Computed values

In the lab, bulk Sc2O3 (cubic, Ia-3) shows a band gap of 6.0 eV.
Q: What does DFT (PBEsol) give for the (0001) face of Sc2O3 (scandium oxide) (R-3c, #167) (9.4 Å film)?
A: The calculated band gap is 4.2 eV.

Task: estimate the DFT (LDA) result for the intermetallic Ag2CuAl2 (010) surface (Immm, #71) (7.8 Å film) (remark: doubtful: it includes the strain energy of another functional's geometry).
Answer: surface energy 1.4 J/m2

Q: What does SCAN give for ordered GaTe0.5S0.5 (R3m, #160)?
A: The electron effective mass is 0.20 m_e.

Q: What does MACE-MPA-0 (machine-learned potential) give for In2Ga2PSb3 (Cm)?
A: The bulk modulus is 46 GPa.

Q: What does DFT (PBE) give for the CoNiGeSi (010) surface (Pmn2_1, #31) (10.5 Å film)?
A: The density of states within about 0.2 eV of the Fermi level is 0.677 states/eV per atom.

Q: What does PET-OMAD-S (machine-learned potential) give for the (100) surface of Sr4PdPb (Pmn21) (8.0 Å film)?
A: The surface energy is 0.3 J/m2.

Q: What does DFT (PBEsol) give for the ordered Sc0.5Ga0.5N (11-20) surface (P3m1, #156) (6.7 Å film)?
A: The ionization potential is 4.5 eV.

Q: What does DFT (PBE) give for ordered In0.25Ga0.75Sb0.5As0.5 (Amm2, #38)?
A: The density is 5.254 g/cm³, the mean distance to the nearest neighbour is 2.593 Å, the lattice constant a is 4.319 Å, the lattice constant b is 8.605 Å, the lattice constant c is 12.20 Å and the mean distance from Sb to its 4 nearest neighbours is 2.698 Å.

Q: What does DFT (LDA) give for WReS4 (tungsten rhenium sulfide) (C2/m, #12) (remark: doubtful: it includes the strain energy of another functional's geometry)?
A: The formation energy is -0.7 eV/atom.

Task: estimate the DFT (PBE) result for the (11-20) surface of In2GaAsSb2 (P3m1) (4.4 Å film).
Answer: electron affinity 3.7 eV

Task: estimate the hybrid DFT (HSE06) result for Se incorporated on the As sublattice (next to 6 Na and 3 Sr) in NaSrAs (sodium strontium arsenide) (P-62m, #189) (1 in 9).
Answer: calculated widest gap near the Fermi level 1.019 eV, calculated gap between filled and empty levels 0.000 eV, net spin moment of the cell 1 μB and largest spin moment on one atom 0.014 μB

Q: What does HSE06@PBE give for the H-LaBO3 (010) surface (7.7 Å film)?
A: The electron affinity is 1.3 eV.

Q: What does PBE+D3(BJ) give for a neutral missing Sb atom (site 1 of 3) in BiSb3Te6 (Cm, #8) (30-atom cell)?
A: The mean outward shift of the defect site's first shell of neighbours is -0.064 Å and the largest shift of a host atom is 0.150 Å.

Task: estimate the DFT (PBEsol) result for the (100) face of CoNi2Si6 (cobalt nickel silicide) (I4/mmm, #139) (7.6 Å film).
Answer: density of states within about 0.2 eV of the Fermi level 0.280 states/eV per atom

Q: What does PET-OMat-S (machine-learned potential) give for Se substituting for P in CdSnPSb (R3m) (1 in 7)?
A: The substitution energy is -0.9 eV.

Task: estimate the DFT (r2SCAN) result for the (010) face of CoNiSi2 (cobalt nickel silicide) (Pmc2_1, #26) (17.2 Å film).
Answer: calculated band gap 0.0 eV